monoclinic Li5Ni2Mn5O12 [C2] by PBE+U -> atomic volume 9 Å³ per atom